We ran r²SCAN on BaLaIn4 (space group F-43m) and found that its C_abs/V of a small sphere in water (400–700 nm) is 14 μm²/μm³ and its C_abs/V of a small sphere in water (700–1350 nm) is 4.6 μm²/μm³.
When InPd4Ca2As3 (space group P-4m2) is calculated with r²SCAN, the C_abs/V of a small sphere in water (400–700 nm) is 29 μm²/μm³ and the C_abs/V of a small sphere in water (700–1350 nm) is 6.5 μm²/μm³.
When AlZr2Si2 (space group Immm) is calculated with r²SCAN, the C_abs/V of a small sphere in water (400–700 nm) is 12 μm²/μm³ and the C_abs/V of a small sphere in water (700–1350 nm) is 5.4 μm²/μm³.
We ran r²SCAN on PtRhNb6 (space group Pm-3) and found that its C_abs/V of a small sphere in water (400–700 nm) is 9.3 μm²/μm³ and its C_abs/V of a small sphere in water (700–1350 nm) is 2.8 μm²/μm³.
We ran r²SCAN on GaIn3IrCa (space group Pmma) and found that its C_abs/V of a small sphere in water (400–700 nm) is 12 μm²/μm³ and its C_abs/V of a small sphere in water (700–1350 nm) is 3.4 μm²/μm³.
We ran r²SCAN on AlZn2Cu4Sc (space group R-3m) and found that its C_abs/V of a small sphere in water (400–700 nm) is 17 μm²/μm³ and its C_abs/V of a small sphere in water (700–1350 nm) is 5.4 μm²/μm³.
We ran r²SCAN on Zn3Au (space group P63/mmc) and found that its C_abs/V of a small sphere in water (400–700 nm) is 8.7 μm²/μm³ and its C_abs/V of a small sphere in water (700–1350 nm) is 4.0 μm²/μm³.
When La4Pt3Te (space group P63/mmc) is calculated with r²SCAN, the C_abs/V of a small sphere in water (400–700 nm) is 18 μm²/μm³ and the C_abs/V of a small sphere in water (700–1350 nm) is 5.4 μm²/μm³.
We ran r²SCAN on PdNbTi2 (space group P4/mmm) and found that its C_abs/V of a small sphere in water (400–700 nm) is 14 μm²/μm³ and its C_abs/V of a small sphere in water (700–1350 nm) is 3.5 μm²/μm³.
We ran r²SCAN on Ca2Pt3GaSi4 (space group P-4m2) and found that its C_abs/V of a small sphere in water (400–700 nm) is 22 μm²/μm³ and its C_abs/V of a small sphere in water (700–1350 nm) is 6.1 μm²/μm³.
We ran r²SCAN on Be2CaGe2 (space group P4/nmm) and found that its C_abs/V of a small sphere in water (400–700 nm) is 12 μm²/μm³ and its C_abs/V of a small sphere in water (700–1350 nm) is 6.5 μm²/μm³.
When Ru3MnTi4 (space group P4/mmm) is calculated with r²SCAN, the C_abs/V of a small sphere in water (400–700 nm) is 7.8 μm²/μm³ and the C_abs/V of a small sphere in water (700–1350 nm) is 3.8 μm²/μm³.
We ran r²SCAN on PdMgLaSi2 (space group I-4m2) and found that its C_abs/V of a small sphere in water (400–700 nm) is 14 μm²/μm³ and its C_abs/V of a small sphere in water (700–1350 nm) is 6.4 μm²/μm³.
When Sc4Sb2PSe (space group P2/m) is calculated with r²SCAN, the C_abs/V of a small sphere in water (400–700 nm) is 13 μm²/μm³ and the C_abs/V of a small sphere in water (700–1350 nm) is 7.1 μm²/μm³.
We ran r²SCAN+rVV10 on Ba2NiAs2 (space group C2/m) and found that its C_abs/V of a small sphere in water (400–700 nm) is 19 μm²/μm³ and its C_abs/V of a small sphere in water (700–1350 nm) is 5.9 μm²/μm³.
When La4SbTe3 (space group I4/mmm) is calculated with r²SCAN+rVV10, the C_abs/V of a small sphere in water (400–700 nm) is 13 μm²/μm³ and the C_abs/V of a small sphere in water (700–1350 nm) is 22 μm²/μm³.